When Ti$_2$AuH$_2$ (I4/mmm, tetragonal) is calculated with DFT-r2SCAN, the E$_{form}$ is -0.48 eV per atom. When Co2O2(SO4)·2H2O (I-4) (compare: mixture) is calculated with DFT-PBEsol, the GGA-PBEsol atomic volume is 9.15 Å³/atom and the PBEsol formation energy is -1.175 eV per atom.